Task: estimate the B2GP-PLYP-D3(BJ)//ωB97X-D3(BJ) result for the gas-phase dissociative electron attachment e⁻ + SiCl3(NH2) → SiCl3 + NH2⁻ (remark: not checked against measurements).
Answer: reaction threshold energy from thermochemistry at 0 K 3.97 eV

Task: estimate the r2SCAN+rVV10//rev-vdW-DF2 result for the reaction RuH2(PF3)4* → RuH2(PF3)3* + PF3* on Ru(0001) precovered with 5.7 CO per nm² (1.59 nm² cell) (remark: the same calculation in rev-vdW-DF2 missed its lab check on clean surfaces' barriers; further bonds break past the saddle).
Answer: transition-state energy relative to the separately adsorbed products 1.64 eV and apparent activation barrier, referenced to the gas-phase reactant -2.52 eV

Task: estimate the scalar-relativistic MP2 result for a single gas-phase pair of neutral Be and Ir atoms (lowest state found, classical two-body scattering using the repulsive portion of V(R), COM collision energy) (remark: not checked against measurements).
Answer: diffusion cross-section Q⁽¹⁾ at E = 100 eV 2.33 Å², diffusion cross-section Q⁽¹⁾ at E = 300 eV 1.34 Å², diffusion cross-section Q⁽¹⁾ at E = 1000 eV 0.634 Å² and diffusion cross-section Q⁽¹⁾ at E = 3000 eV 0.282 Å²

Task: estimate the transition-state theory on HSE06-D3(BJ)//r2SCAN+rVV10 result for the reaction O-H* + MoCl5 → O-MoCl4* + HCl on amorphous SiO2 with 4.1 OH per nm² (1.45 nm² cell, gas at 10 Pa) (remark: r2SCAN+rVV10 missed its lab check on sticking probabilities; a lower path may exist; one patch of a glass that a learned potential made; the slab has a lower form).
Answer: log10 of the site-normalised net rate (s⁻¹) at 150 °C, parallel reactions not considered 4.2, log10 of the site-normalised net rate (s⁻¹) at 250 °C, parallel reactions not considered 3.8, log10 of the site-normalised net rate (s⁻¹) at 350 °C, parallel reactions not considered 3.3 and log10 of the site-normalised net rate (s⁻¹) at 450 °C, parallel reactions not considered 2.8

Q: What does r2SCAN+rVV10 give for a free-standing (100) film of 4 cation layers cut from polar orthorhombic (Pca21) HfO2 (polar axis c, with 2 × (O replaced by 2 F) on each face per 25 Å² cell) (remark: not checked against measurements; the k-mesh can miss a band edge)?
A: The electron affinity from the bulk CBM, averaged over both surfaces is 4.49 eV.

Q: What does binary-encounter-Bethe (BEB) theory on Hartree-Fock orbitals with an ωB97M-V threshold give for gaseous CdI2 (name: cadmium diiodide) (remark: not checked against measurements)?
A: The electron-impact TICS at 70 eV is 14.2 Å², the electron-impact TICS at 100 eV is 13.2 Å², the electron-impact TICS at 200 eV is 9.91 Å², the electron-impact TICS at 500 eV is 5.69 Å² and the electron-impact TICS at 1000 eV is 3.43 Å².

Task: estimate the DFT-r2SCAN result for a Zn atom (bonded to 4 O; 2.97 Å from the defect) at an O vacancy holding two H (charge +2; as one H on metal and a hydroxyl; the missing O was bonded to 2 In and 1 Ga; nearest metals Ga at 1.8 Å, In at 2.3 Å, In at 2.4 Å, Ga at 3.2 Å and In at 3.4 Å) in amorphous InGaZnO4 with a low mass density of 5.24 g cm⁻³ (remark: such values missed their lab check; a learned potential made the glass).
Answer: C_Q (e²qQ/h) of ⁶⁷Zn 19.6 MHz and quadrupole asymmetry parameter η 0.63

Q: What does r2SCAN molecular dynamics give for the S recoil in tungsten(IV) sulfide (2H polytype, bonded to 3 W, 150-atom cell at 0 K, at r2SCAN+rVV10's lattice, kicked about 3° off the line of one of its bonds, towards that neighbour, 3° from pointing at a bonded neighbour, 47° from the c axis, on a line that passes 0.1 Å from the W atom 2.4 Å ahead) (remark: not checked against measurements)?
A: The excess energy of the relaxed damaged cell over the undamaged cell following a recoil of 17.2 eV is 6.59 eV.

Task: estimate the r2SCAN ΔSCF on r2SCAN+rVV10 geometries result for a surface O atom (bonded to H and 3 Al; 0.1 Å below the adsorbate-free surface's top heavy atom) beside reacted HI (split into I (on Al) and H (on O)) on bare α-Al2O3(0001) (coverage 0.73 per nm²) (remark: its lab check passed, but had no case like this; other products may be lower).
Answer: O 1s binding energy (referenced to the vacuum level of the adsorbate-free surface, calibrated to one measured line) 537.90 eV, ΔE_B(O 1s) relative to the substrate line 2.56 eV, O 1s XPS shift due to initial-state effects, measured from the substrate's own peak 1.90 eV and O 1s XPS shift due to final-state effects, measured from the substrate's own peak 0.66 eV

Q: What does DFT-r2SCAN give for Mo(110) under a methylated silica monolayer that faces it with 2 metal-bound oxygens and 2 hydroxyl groups per Si8O12 cell (model of a low-dielectric-constant material) (remark: not checked against measurements; an idealized interface)?
A: The energy gained as the hydroxylated monolayer bonds to the metal and releases H2 (positive if favorable) is 0.540 J/m².

Task: estimate the rev-vdW-DF2 result for N(CH3)3* + O* -> CH3N(CH2)CH3* + OH* on W (110) (remark: this method missed its lab check).
Answer: ΔE‡ from the separately adsorbed reactants 1.40 eV

Task: estimate the harmonic transition-state theory on rev-vdW-DF2 result for HI(ad) → H(ad) + I(ad) on IrSi(011) (Si termination, b < a < c) (remark: this method missed its lab check on barriers; the saddle is mainly another motion than the bond's breaking).
Answer: decadic logarithm of the forward rate coefficient in s⁻¹ at 200 °C 11.9, decadic logarithm of the forward rate coefficient in s⁻¹ at 300 °C 12.1, decadic logarithm of the forward rate coefficient in s⁻¹ at 400 °C 12.2, common logarithm of the rate constant of the back reaction in s⁻¹ per site, at 300 °C and unit coverages 0.9 and log10 γ at 300 °C, γ = reaction probability per gas-surface collision -0.1

Task: estimate the ωB97M-V/SMD//B3LYP-D4 with 12 explicit outer waters result for the formation of [Ce(C2H3O2)(H2O)7]²⁺ from [Ce(H2O)8]³⁺ and C2H3O2⁻ in aqueous solution with release of H2O (ligand, in any protonation state: acetate) (remark: this method missed its lab check; the method's mean absolute error on like measurements is 1.8 log units).
Answer: binding constant expressed as log10 K at 25 °C 2.9 and standard Gibbs free energy of reaction at 25 °C -16.6 kJ/mol

Q: What does ωB97M(2)//PBE0-D3(BJ) give for the gas-phase reaction La(SiMe3)Cl2 → LaCl2 + SiMe3 (remark: not checked against measurements)?
A: The bond dissociation enthalpy at 298 K is 228.0 kJ/mol.

Task: estimate the PW6B95-D3(BJ)//ωB97X-D3(BJ) result for the reactant complex of the gas-phase reaction Hf(N(CH3)2)3Cp + cyclo[NHSiH2NHSiH2] → Hf(cyclo[NSiH2NHSiH2])(N(CH3)2)2Cp + HN(CH3)2 (singlet; second reactant: a molecular model of a silazane ring of two Si; surface modeled: silicon nitride) (remark: not checked against measurements; a structure keeps a stray imaginary mode).
Answer: H(298 K) − ΣH(free reactants, 298 K) -57.5 kJ/mol

Q: What does RPBE//rev-vdW-DF2 give for CH2NC(CH3)NCH* → CHNC(CH3)NCH* + H* on Al/Co-terminated CoAl(110)?
A: The activation energy from the adsorbed reactant is 0.36 eV.

Task: estimate the DFT-r2SCAN result for Sn on Mo's site in MoSi2 in I4/mmm (remark: not checked against measurements; may not be converged with the cell's size).
Answer: E_sol(Sn), μ_Sn = E_bulk(Sn), μ_Mo = E_bulk(Mo) 6.41 eV

Task: estimate the scalar-relativistic Hartree-Fock result for a single gas-phase pair of neutral Fe and Ni atoms (lowest electronic state found, relative to the separated-atom limit) (remark: not checked against measurements).
Answer: interatomic potential at 0.25 Å 7818.8 eV, interatomic potential at 0.3 Å 5052.0 eV, interatomic potential at 0.35 Å 3444.1 eV, interatomic potential at 0.4 Å 2429.8 eV, interatomic potential at 0.45 Å 1663.4 eV and interatomic potential at 0.5 Å 1157.8 eV

Task: estimate the optB88-vdW//rev-vdW-DF2 result for the reaction Ir(acac)3* → Ir(acac)2* + acac* on Ir(211) (acac: acetylacetonate) (remark: this method puts whole depositions too far uphill).
Answer: energy change of the surface reaction, each species adsorbed on its own -3.03 eV

Task: estimate the HSE06 ΔSCF result for an Al atom (bonded to 4 O at 1.72 to 1.88 Å; 1.8 Å into the amorphous Al2O3 from the interface) in a stack of Al2O3 on In0.5Ga0.5As(001) (As-term.) (remark: atoms' shifts narrowly missed their lab check; one small model of the interface; the alloy is an ordered stand-in; the frozen core made Al's shifts 12% off in test molecules).
Answer: Al 2p BE shift (reference: mean peak position inside the amorphous Al2O3 film) -0.56 eV

Q: What does RPBE on r2SCAN geometries give for Pd substituting for Al at the (110) antiphase boundary in AlIr in Pm-3m, cubic (R = 1/2[1-11], after in-plane sliding away from the ideal structure) (remark: not checked against measurements; the reference site may not be converged)?
A: The segregation energy at the site closest to the fault plane (negative = bound) is 0.199 eV.

Q: What does r2SCAN+rVV10//rev-vdW-DF2 give for the reaction SiClF2* → SiClF* + F* on Si-terminated tetragonal WSi2(112) (remark: not checked against measurements)?
A: The energy change of the surface reaction, each species adsorbed on its own is -0.24 eV.

Q: What does DFT-r2SCAN give for Ti substituting for Al at the metastable form of the coincidence interface of RuAl(110) with O-terminated α-quartz SiO2(0001) (one solute per 1.26 nm² of interface, lattice-matched at 10:6 surface cells with a 0° twist, mismatch strain of 1.1% and -1% taken up by SiO2) (remark: this method missed its lab check; an idealized interface, with no sites tried inside the SiO2; the partner has distorted; the clean interface may be only metastable; may not be fully relaxed; the host has moments that may be an artifact; the interface was relaxed in a higher electronic state; the conductor would break within itself first; the fracture surfaces are metastable; the bare oxygen-rich face may have a lower form)?
A: The ΔW_sep per solute atom (Rice-Wang), solute on the RuAl fracture surface, negative for embrittlement is 0.06 eV and the ΔW_sep/A, solute on the RuAl fracture surface is 0.01 J/m².

Q: What does transition-state theory on ωB97M-V//r2SCAN+rVV10 give for the reaction N-H* + SiMe3(NMe2) → N-SiMe3* + HNMe2 (SiMe3(NMe2) = (dimethylamino)trimethylsilane) on non-crystalline Si3N4 with 4.3 surface NH2 and 4.3 surface NH per square nanometer (1.16 nm² surface unit cell, gas-phase pressure of 10 Pa) (remark: r2SCAN+rVV10 missed its lab check on sticking probabilities; its edge-sharing tetrahedra may be unusually reactive; one patch of a glass that a learned potential made; the slab has a lower form)?
A: The Arrhenius activation energy for reaction from the adsorbed state (250 °C) is 1.41 eV, the log10 of the surface reaction rate constant relative to the adsorbed state, k in s⁻¹, T = 250 °C is -2.2, the log10 of the backward rate constant (s⁻¹) at 250 °C is -4.3 and the decadic logarithm of the reaction probability per incident molecule at 250 °C is -13.5.